Calculated properties

* additional ruthenium atom in an amorphous SiBCN matrix containing 8% hydrogen, charge state +1, EF at midgap, averaged over the lowest-energy site of each cell: DD-PBE0 on r²SCAN geometries (remark: not checked against measurements; the glass is a bond-switching model; the guest binds to a flaw of the glass in some cells; charge or spin leaves the guest in some cells; the glass settled further in some cells) solution energy (atomic Ru reference) -4.35 eV
* RuSi [Pm-3m, cubic], carbon interstitial defect, lowest-energy site, C coordinated by 2 Si and 4 Ru, C referenced to diamond: RPBE on rescaled r²SCAN geometries (remark: not checked against measurements) solution energy E_sol excluding zero-point energy 3.27 eV
* OSG (SiCOH) with one methyl group per Si atom (modeled as Si22C22O33H66), one N2 molecule, lowest-energy site in one cell, centered 2.64 Å from the nearest atom of the pristine glass, shortest contact N–H 2.56 Å: PBE0-D3(BJ) on r²SCAN+rVV10 geometries (remark: not checked against measurements; the glass is a bond-switching model) insertion energy (from the gas phase, negative when bound) -0.21 eV
* HfN [Fm-3m, cubic], sodium on the hafnium site, rich limits from the elemental reference phases or the onset of spontaneous vacancy formation, neglecting secondary compound phases: PBEsol on r²SCAN geometries (remark: not checked against measurements) solution energy of Na under Hf-rich conditions, relative to bulk Na 1.47 eV, solution energy of Na under N-rich conditions, relative to bulk Na -0.43 eV
* a-ZrO2, one H2 molecule, lowest-energy site in one cell, centered 2.15 Å from the nearest atom of the pristine glass, shortest contact H–O 1.98 Å: r²SCAN+rVV10 (remark: not checked against measurements; a learned potential made the glass; for the intact gas, which may also react with the glass) insertion energy (from the gas phase, negative when bound) 0.32 eV, zero-point correction to the dissolution energy 0.16 eV
* MoN [Pnma, orthorhombic], ruthenium on the nitrogen site, rich limits from the elemental reference phases or the onset of spontaneous vacancy formation, neglecting secondary compound phases: r2SCAN (remark: not checked against measurements; the perfect host can distort, which makes this less sure) solution energy of Ru under Mo-rich conditions, relative to bulk Ru 6.00 eV, solution energy of Ru under N-rich conditions, relative to bulk Ru 7.03 eV
* Al3Sc [Pm-3m, cubic], titanium on the scandium site: PBEsol on r²SCAN geometries (remark: not checked against measurements) Ti impurity formation energy, referenced to bulk Ti and bulk Sc 0.40 eV
* hydrogenated amorphous SiCN with 21 atomic percent hydrogen (simulated as Si46N32C26H28), one Xe atom, lowest-energy site in one cell, centered 1.7 Å from the nearest atom of the pristine glass, shortest contact Xe–H 2.56 Å: r²SCAN on r²SCAN+rVV10 geometries (remark: not checked against measurements; the glass is a bond-switching model; bonds of the glass change; counted from a lower form of the glass) insertion energy (from the gas phase, negative when bound) 0.22 eV
* TaN [P-6m2, hexagonal], molybdenum interstitial defect: r2SCAN (remark: not checked against measurements; a lower, disordered structure isn't counted) solution energy of Mo relative to bulk Mo 13.78 eV
* Ti2AlC [P63/mmc], B trapped at a vacancy of Ti, B next to 3 C, including the vacancy's formation, B taken from B2H6 with release of H2, removed Ti referred to the pure element: r²SCAN+rVV10 on rescaled r²SCAN geometries (remark: not checked against measurements) solution energy E_sol excluding zero-point energy 4.08 eV, ΔE_sol (with r2SCAN ZPE correction) 3.75 eV
* an extra Sb atom in amorphous Al2O3, charge -1, Fermi level at mid-gap, mean over cells' lowest sites: PBEsol on r²SCAN geometries (remark: not checked against measurements; a learned potential made the glass) solution energy relative to bulk Sb 3.84 eV, solution energy (atomic Sb reference) 0.74 eV
* Ru atom inserted into amorphous Ta75Si25, relaxation started from the biggest holes in the network, averaged over sites: r2SCAN (remark: not checked against measurements; a learned potential made the glass) solution energy relative to bulk Ru 0.30 eV
* a-AlN, one Kr atom, lowest-energy site in one cell, centered 0.79 Å from the nearest atom of the pristine glass, shortest contact Kr–Al 2.55 Å: rev-vdW-DF2 on r²SCAN+rVV10 geometries (remark: not checked against measurements; a learned potential made the glass; bonds of the glass change) insertion energy (from the gas phase, negative when bound) 3.96 eV
* Na atom inserted into amorphous TiSi, relaxation started from the biggest holes in the network, averaged over sites: r2SCAN (remark: not checked against measurements; a learned potential made the glass) solution energy relative to bulk Na 1.78 eV
* one Na atom inserted into an a-C:H network containing 36% hydrogen, charge state +1, EF at midgap, averaged over the lowest-energy site of each cell: HSE06 on r²SCAN geometries (remark: not checked against measurements; the glass is a bond-switching model) solution energy (atomic Na reference) -0.78 eV
* SiO2 in a low-density amorphous state, one He atom, lowest-energy site in one cell, centered 3.04 Å from the nearest atom of the pristine glass, shortest contact He–O 3.04 Å: r²SCAN on r²SCAN+rVV10 geometries (remark: not checked against measurements; the glass is a bond-switching model) insertion energy (from the gas phase, negative when bound) 0.00 eV
* a-Si2N2O, one Kr atom, lowest-energy site in one cell, centered 2.4 Å from the nearest atom of the pristine glass, shortest contact Kr–O 2.65 Å: PBE0-D3(BJ) on r²SCAN+rVV10 geometries (remark: not checked against measurements; a learned potential made the glass) insertion energy (from the gas phase, negative when bound) 1.27 eV
* hydrogenated amorphous silicon carbonitride (SiCN:H) with 39% H (modelled as Si36N22C28H54), one He atom, at one cell's lowest site, centred 2.45 Å from the nearest atom of the undisturbed glass, closest contact He to H 2.53 Å: rev-vdW-DF2 on r²SCAN+rVV10 geometries (remark: not checked against measurements; the glass is a bond-switching model) insertion energy (from the gas phase, negative when bound) -0.04 eV
* Ca atom inserted into amorphous Si4O5N2, total cell charge 0, mean over cells of the lowest-energy site: HSE06 on r²SCAN geometries (remark: not checked against measurements; a learned potential made the glass) solution energy (atomic Ca reference) -3.75 eV
* Ti5Si3 [P63/mcm], Ru on Si's site: RPBE on r²SCAN geometries (remark: not checked against measurements) Ru impurity formation energy, referenced to bulk Ru and bulk Si 1.68 eV
* amorphous silicon nitride with 20 at.% incorporated H (SiN:H, simulated as Si44N62H26), one H2O molecule, lowest-energy site in one cell, centered 2.04 Å from the nearest atom of the pristine glass, shortest contact O–H 1.95 Å: r²SCAN on r²SCAN+rVV10 geometries (remark: not checked against measurements; the glass is a bond-switching model; for the intact gas, which may also react with the glass) insertion energy (from the gas phase, negative when bound) -0.50 eV
* hydrogenated amorphous carbon (a-C:H) with 36% H (modelled as C96H54), one NH3 molecule, at one cell's lowest site, centred 2.57 Å from the nearest atom of the undisturbed glass, closest contact H to H 2.25 Å: rev-vdW-DF2 on r²SCAN+rVV10 geometries (remark: not checked against measurements; the glass is a bond-switching model; for the intact gas, which may also react with the glass) insertion energy (from the gas phase, negative when bound) -0.45 eV
* TaC [Fm-3m], interstitial O, most stable site, O next to 1 C, O taken from H2O with release of H2: r2SCAN (remark: not checked against measurements) solution energy E_sol excluding zero-point energy 4.48 eV, E_sol (with ZPE) 4.29 eV
* TiN [Fm-3m], H trapped at a vacancy of Ti, H next to 1 N, including the vacancy's formation, H taken from H2 gas, removed Ti referred to the pure element: RPBE on rescaled r²SCAN geometries (remark: not checked against measurements) solution energy E_sol excluding zero-point energy 3.44 eV, ΔE_sol (with r2SCAN ZPE correction) 3.60 eV
* Si-rich a-SiN:H (13% H) containing one added Mo atom, charge state +3, EF at midgap, averaged over the lowest-energy site of each cell: r2SCAN (remark: not checked against measurements; the glass is a bond-switching model; charge or spin leaves the guest in some cells; an electronic state is unsure) solution energy relative to bulk Mo 5.59 eV, solution energy (atomic Mo reference) -0.02 eV
* NiAl [Pm-3m, cubic], gold on the nickel site, rich limits from the elemental reference phases or the onset of spontaneous vacancy formation, neglecting secondary compound phases: PBEsol on r²SCAN geometries (remark: not checked against measurements) solution energy of Au under Ni-rich conditions, relative to bulk Au 1.03 eV, solution energy of Au under Al-rich conditions, relative to bulk Au -0.08 eV
* additional copper atom in an amorphous SiBCN matrix containing 8% hydrogen, charge state -1, EF at midgap, averaged over the lowest-energy site of each cell: r²SCAN+rVV10 on r²SCAN geometries (remark: not checked against measurements; the glass is a bond-switching model; the guest binds to a flaw of the glass in some cells; the glass settled further in some cells) solution energy relative to bulk Cu 0.02 eV, solution energy (atomic Cu reference) -4.12 eV
* Nb2N [P-31m], interstitial Ru: RPBE on r²SCAN geometries (remark: not checked against measurements; a lower, disordered structure isn't counted) solution energy of Ru relative to bulk Ru 5.78 eV
* TiAlN2 [I41/amd, tetragonal], silicon on the nitrogen site, ordered alloy: optB86b-vdW on r²SCAN geometries (remark: not checked against measurements) Si impurity formation energy, referenced to bulk Si and N2 8.33 eV
* Ti2N [P42/mnm], C trapped at a vacancy of N, C next to 6 Ti, including the vacancy's formation, C taken from diamond, removed N referred to the pure element: PBEsol on rescaled r²SCAN geometries (remark: not checked against measurements) solution energy E_sol excluding zero-point energy 2.18 eV
* hydrogenated amorphous silicon (a-Si:H) containing 10% hydrogen (H12Si108 supercell), one H2O molecule, energetically preferred site in one glass model, centered 2.31 Å from the nearest atom of the unperturbed network, closest approach H–H at 1.94 Å: r²SCAN+rVV10 (remark: not checked against measurements; a learned potential made the glass; for the intact gas, which may also react with the glass) insertion energy (from the gas phase, negative when bound) -0.32 eV, zero-point correction to the dissolution energy 0.05 eV
* Co [Fm-3m, cubic], vacancy-trapped boron, ferromagnetic, B coordinated by 12 Co, including the vacancy formation energy, referenced to B2H6 with H2 released: RPBE (remark: not checked against measurements) solution energy E_sol excluding zero-point energy 1.19 eV, E_sol (with ZPE) 0.78 eV